Calculated properties

am-In2O3, In atom (neighbours O at 2.09, 2.11, 2.21, 2.23, 2.30 and 2.42 Å; nearest metal In at 3.06 Å; 4.39 Å from the defect) at an O vacancy holding one H (charge 0; as H on metal; the missing O was bonded to 4 In; nearest metals In at 2.4 Å, In at 2.5 Å, In at 2.5 Å, In at 2.5 Å and In at 2.6 Å) by r2SCAN (remark: a learned potential made the glass; it may ionize in a larger cell; this form is never the stable one in HSE06) => atomic s spin population ρs in the PAW sphere 0.003 electrons, p-electron spin moment of the atom within its PAW sphere 0.002 electrons, local d spin magnetization in the PAW sphere 0.001 electrons